formula  system  functional  remark  quadrupole coupling C_Q of ¹⁷O [MHz]  field-gradient asymmetry η
InGaZnO₄ (amorphous, quench rate = 270 K/ps)  O atom (bonded to 2 In and 2 Zn; 3.55 Å from the defect) at interstitial H (charge -1; as a hydroxyl; nearest metals Zn at 2.6 Å, In at 2.6 Å, In at 2.7 Å, Ga at 3.0 Å and In at 3.4 Å)  r²SCAN  such values missed their lab check; a learned potential made the glass; metals trap two of the electrons, and in HSE06 such forms are almost never as stable as charge +1  2.98  0.74